Simulation summary

tetragonal Rb2AuH5 in #107 (ε_biax = +1.2% in the (001) plane) was studied in GW (G0W0@r²SCAN), where its calculated minimum direct energy gap equals 3.778 eV.
As measured, HfC (Fm-3m) has a formation enthalpy of -55 kcal/mol, or -1.19 eV/atom (cubic face-centered). rock-salt hafnium(IV) carbide in #225 was studied in PBEsol, where its formation energy per atom equals -1.01 eV per atom.